Computed values

At the rev-vdW-DF2 level, the reaction Mo((CH3)3CN)2(NH2)* → Mo((CH3)3CN)2(NH)* + H* on Mo/N-terminated β-Mo2N(001) (remark: this method puts whole depositions too far uphill; the program warned about an electronic state) shows a ΔrE for separately adsorbed species of -0.07 eV.

According to r²SCAN+rVV10, the reaction Si-H + NH3 → Si-NH2 + H2 of one molecule with one Si-H bond in hydrogenated amorphous silicon carbonitride (SiCN:H) with 39% H (modelled as Si36N22C28H54) (lowest found in a search over such bonds) (remark: this method missed its lab check on reaction energies; the glass is a bond-switching model) has an overall reaction energy from the separated molecule and glass to the reacted glass and gaseous by-product (negative if exothermic) of -0.71 eV.

According to r²SCAN+rVV10, the reaction C(CH3)3* → H* + CH2C(CH3)2(g) (β-hydride elimination; the group's β H atom goes to the Si atom that bore the alkyl) at the two atoms of one dimer (Si-C(CH3)3 and Si-H) on Si(001)-(2×1) with all other surface sites capped by H (2.36 nm² surface cell) (remark: not checked against measurements) has an overall reaction energy, products separated of 1.35 eV.

According to r²SCAN+rVV10, the reaction Si-CH3 + HF → Si-F + CH4 of one molecule with one Si-CH3 bond in OSG network (SiCOH) of composition Si₃₀C₁₀O₅₅H₃₀ with a third as many CH3 groups as silicon atoms (for one representative 1.83 Å Si–C bond, attacked Si coordinated by 3 O and 1 C, leaving C by 3 H and 1 Si, at 110°, 110° and 112° to the breaking bond) (remark: this method missed its lab check on reaction energies; the glass is a bond-switching model) has an overall reaction energy from the separated molecule and glass to the reacted glass and gaseous by-product (negative if exothermic) of -1.52 eV.

According to optB88-vdW//r²SCAN+rVV10, the reaction O-H* + SiH(NMe2)3 → O-SiH(NMe2)2* + HNMe2 (SiH(NMe2)3 = tris(dimethylamino)silane) at a full inhibitor layer of (dimethylamino)trimethylsilane (bound by SiMe3(NMe2) + H* → SiC3H9* + C2H7N; 2.8 per nm²), less one molecule per cell, on amorphous SiO2 with 4.1 OH per nm² (1.45 nm² cell) (remark: not checked against measurements; one patch of a glass that a learned potential made; the slab has a lower form) has a ΔE, separated reactants → separated products of -1.06 eV.

According to rev-vdW-DF2, the reaction SiCl2(CH3)2* → SiCl2CH3* + CH3* on W(110) (remark: not checked against measurements) has a ΔrE for separately adsorbed species of -1.59 eV.

At the HSE06-D3(BJ)//r²SCAN+rVV10 level, the etch step *ZnF2 + HCl(g) → *ZnF2-Cl + H (on 1 F) (HCl splitting its H-Cl bond) on fluorinated wurtzite ZnO(0001), with 5.6 bridging F per nm² (1.08 nm² cell) (remark: not checked against measurements; other bonds change too; the polar slab has an unscreened field; the product isn't quite the equation's) shows a ΔE (separated reactants → product) of -1.21 eV.

At the optB88-vdW//rev-vdW-DF2 level, the surface reaction Ta(CH₃)₃Cl₂(ads) + AlH(CH₃)₂(ads) → Ta(CH₃)₃Cl(ads) + AlH(CH₃)₂Cl(ads) on Al-terminated Al₃Ta(110) (remark: this method puts whole depositions too far uphill; an adsorbed state has a lower form, perhaps behind a barrier) shows a ΔrE for separately adsorbed species of -1.61 eV.

At the optB88-vdW//rev-vdW-DF2 level, the reaction CH2C(O)O* + O* → CHC(O)O* + OH* on Mo(321) (remark: not checked against measurements) shows a ΔrE for separately adsorbed species of 0.35 eV.

According to rev-vdW-DF2, the elementary step CH₃C(CH₂)C(CH₃)CHO* + O* → CH₃C(CH)C(CH₃)CHO* + OH* on Ru(101̄5) (remark: not checked against measurements) has a ΔrE for separately adsorbed species of 0.62 eV.

According to optB88-vdW//rev-vdW-DF2, the reaction Ti(CH3CH(CH3)O)2(NH)* → Ti(CH3CH(CH3)OH)(CH3CH(CH3)O)N* on N/Ti-terminated TiN(100) (remark: this method puts whole depositions too far uphill) has a ΔrE for separately adsorbed species of 1.64 eV.

According to r²SCAN+rVV10, the reaction O-[C3H9Si]* + Hf(NMe2)4 → O-Hf(NMe2)3* + [C3H9Si]NMe2 (Hf(NMe2)4 = tetrakis(dimethylamido)hafnium) at a full inhibitor layer of (dimethylamino)trimethylsilane (bound by SiMe3(NMe2) + H* → SiC3H9* + C2H7N; 3.4 per nm²) on a-InGaZnO₄ with an OH site density of 6.9 sites/nm² (1.16 nm² supercell) (remark: not checked against measurements; one patch of a glass that a learned potential made; the slab has a lower form) has a reaction energy to the adsorbed products, relative to the separated reactants of 1.46 eV and a ΔE, separated reactants → separated products of 0.30 eV.

According to r²SCAN+rVV10//rev-vdW-DF2, the reaction Al(CH3CH(CH2)CH3)2(acac)* → Al(CH3CH(CH2)CH3)(acac)* + CH3CH(CH2)CH3* on Al-terminated θ-CuAl2(001) (acac: acetylacetonate) (remark: this method puts whole depositions too far uphill) has a ΔrE for separately adsorbed species of -0.40 eV.

At the HSE06-D3(BJ)//r²SCAN+rVV10 level, the reaction BH3(g) + H* → BH2* + H2(g) (exchange with a surface group; the two bonds swap partners) at a surface Ge atom on H-covered Ge(001)-2×1 (2.56 nm² surface cell) (remark: not checked against measurements) shows an energy of reaction between isolated reactants and isolated products of -0.19 eV.

According to optB88-vdW//rev-vdW-DF2, the reaction acac* + HI* → Hacac* + I* on Ir(111) (Hacac: acetylacetone (enol), acac: acetylacetonate) (remark: not checked against measurements) has a ΔrE for separately adsorbed species of -1.60 eV.

At the rev-vdW-DF2 level, N–O bond cleavage in adsorbed NO, leaving N* and O*, on TaSi₂(101̄2) with Si termination (remark: not checked against measurements; the surface itself rearranges) shows a ΔrE for separately adsorbed species of -3.31 eV.

At the RPBE//rev-vdW-DF2 level, the dissociation of adsorbed CH₃CHCH₂ into adsorbed CH₃CCH₂ and H on Co(0001) (remark: not checked against measurements) shows a ΔrE for separately adsorbed species of 0.23 eV.

According to RPBE//rev-vdW-DF2, the elementary step cyclo[CCH₂CH₂CHCHCH₂CHCH]* → cyclo[CCCH₂CH₂CHCHCH₂CH]* + H* on the Rh(211) surface (remark: not checked against measurements) has a ΔrE for separately adsorbed species of 0.06 eV.

At the rev-vdW-DF2 level, the CH₂C(CH)CH* ⟶ CH₂CCH* + CH* dissociation on the mixed Ru/Si-terminated (110) facet of RuSi (CsCl type) (remark: not checked against measurements) shows a ΔrE for separately adsorbed species of 0.19 eV.

According to rev-vdW-DF2 on r²SCAN+rVV10 geometries, the reaction Si-CH3 + HF → Si-F + CH4 of one molecule with one Si-CH3 bond in porous organosilicate glass (SiCOH) with a CH3:Si ratio of 2:3 (Si₂₇C₁₈O₄₅H₅₄ model) (for one representative 1.83 Å Si–C bond, attacked Si coordinated by 3 O and 1 C, leaving C by 3 H and 1 Si, at 110°, 110° and 112° to the breaking bond) (remark: the same calculation in r2SCAN+rVV10 missed its lab check on reaction energies; the glass is a bond-switching model) has an overall reaction energy from the separated molecule and glass to the reacted glass and gaseous by-product (negative if exothermic) of -1.42 eV.

At the RPBE//rev-vdW-DF2 level, Al(C₂H₅)₃(a) → Al(C₂H₅)₂(a) + C₂H₅(a), NiAl(110), Al/Ni termination (remark: this method puts whole depositions too far uphill) shows a ΔrE for separately adsorbed species of -0.32 eV.

At the RPBE//rev-vdW-DF2 level, SiHCl₂* → SiCl₂* + H* on the Si-terminated NbSi₂(101̄2) surface (remark: not checked against measurements) shows a ΔrE for separately adsorbed species of -0.26 eV.

According to r²SCAN+rVV10//rev-vdW-DF2, the dissociation of adsorbed SiI₂CH₃ into adsorbed SiICH₃ and I on Cu(111) (remark: not checked against measurements) has a ΔrE for separately adsorbed species of 0.66 eV.

According to RPBE//rev-vdW-DF2, the NiF₂* → NiF* + F* step on the Ni-terminated δ-Ni₂Si(100) slab (axes b < a < c) (remark: this method puts whole depositions too far uphill; a pose with a barely broken bond is lower) has a ΔrE for separately adsorbed species of -0.65 eV.